An added F atom (bonded to 1 Ge at 1.73 Å; 0.7 Å into the amorphous GeO2 from the interface) at a Ge dangling bond (backed by two Ge and one O) with added F (charge 0; 0.1 Å into the Ge from the interface) in a stack of GeO2 film on the Ge(001) substrate was studied in HSE (remark: one small model of the interface), where its ground-state intrinsic atomic orbital (IAO) charge on the fluorine atom equals -0.51 e.

Within HSE, an added F atom (bonded to 1 Si at 1.58 Å; 5.8 Å into the amorphous SiO2 from the interface) at an O dangling bond (backed by one Si) with F in place of the O (charge 0; 5.8 Å into the amorphous SiO2 from the interface) in a stack of SiO2 on Si0.75Ge0.25(110) strained to Si (remark: one small model of the interface) is found to have a ground-state intrinsic atomic orbital (IAO) charge on the fluorine atom of -0.54 e.